First-principles data

When AlO5Ti2 (C2/m) is calculated with r²SCAN (remark: the magnetic order is undecided), the maximum local magnetic moment is 0.37 μ_B, the saturation magnetic polarisation Js is 0.13 T, the magnitude of the spin polarisation P at the Fermi energy is 100 % and the energetic preference for ferromagnetism over the lowest-lying alternative ordering is 4 meV per magnetic atom.